Computed values

Formula & Space group & Case & Functional & Remark & Surface formation energy [J/m^2] & experiment \\
\hline
(001)-oriented BeBiHf surface & P4/nmm, No. 129 & - & r2SCAN+rVV10 & - & 0.2 & - \\
(331)-oriented fluorite-type barium fluoride surface & - & - & r2SCAN & - & 0.5 & BaF2 (Fm-3m): surface energy 0.28 J/m² (experimental) \\
(10-11)-oriented B$_2$Rh$_3$Tl surface & P-6m2, No. 187 & - & r2SCAN+rVV10 & - & 1.9 & - \\
(111)-oriented double perovskite Ba$_2$O$_6$ScTa surface & Fm-3m, No. 225 & - & r2SCAN & - & 1.6 & - \\
YNi2Ge2 & I4/mmm & (001) surface, no spin & r2SCAN & - & 1.5 & - \\
(110)-oriented AcBeSi surface & I4$_1$md, No. 109 & - & r2SCAN & - & 1.1 & - \\
YPd2Si2 & I4/mmm & (103) surface & r2SCAN & - & 1.4 & - \\
(11-20)-oriented AcGaGe surface & P6$_3$/mmc, No. 194 & - & r2SCAN & - & 0.8 & - \\
Ca2LaMg4Ge4 & Immm & (110) surface & r2SCAN & perhaps lowered by a distortion & 0.9 & - \\
(101)-oriented D022 hafnium trialuminide surface & - & - & PBE & - & 1.6 & - \\
(110)-oriented Ge$_2$S$_2$SeTe surface & C2, No. 5 & - & r2SCAN+rVV10 & - & 0.5 & - \\
(011)-oriented K$_2$O$_2$Zn surface & Ibam, No. 72 & - & r2SCAN+rVV10 & perhaps lowered by a distortion & 0.6 & - \\
(100)-oriented NbTc surface & Pm-3m, No. 221 & - & PBE & - & 2.9 & - \\
(110)-oriented Ca$_3$IrO surface & Pm-3m, No. 221 & - & r2SCAN & - & 0.7 & - \\
(10-10)-oriented Bi$_3$DyO$_6$ surface & R-3, No. 148 & - & r2SCAN & perhaps lowered by a distortion & 0.4 & - \\
(001)-oriented AcB$_2$Ir$_3$ surface & C2/m, No. 12 & - & r2SCAN & - & 1.4 & - \\
(010)-oriented KNb$_2$O$_4$ surface & Pmm2, No. 25 & terminated at a different atomic plane & r2SCAN & - & 1.0 & - \\
O3-NaCoO2 & R-3m & (10-17) surface, no spin & r2SCAN & - & 1.3 & - \\
(0001)-oriented BaCu$_4$La surface & P6/mmm, No. 191 & - & r2SCAN & - & 0.8 & - \\
CsPd2BiSb & I4mm & (001) surface & PBE & - & 0.2 & - \\
(101)-oriented marcasite iron disulfide surface & Pnnm, No. 58 & spin-unpolarized & r2SCAN & - & 1.0 & - \\
(001)-oriented LiOsP surface & P4/nmm, No. 129 & - & r2SCAN+rVV10 & - & 0.6 & - \\
KHf8Os6Au4 & P4/mmm & (001) surface, another cut & r2SCAN & - & 0.5 & - \\
(0001)-oriented Cd$_3$Cl$_8$Na$_2$ surface & R-3m, No. 166 & - & r2SCAN+rVV10 & - & 0.3 & - \\